First-principles data

Al₄AsSb₃ (Amm2, orthorhombic), at 1 GPa | revTPSS | mean atomic volume: 27.3 A^3/atom
GaAl₂P₃ (P31m, trigonal) | DFT-PBEsol | mean atomic volume: 20.4 A^3/atom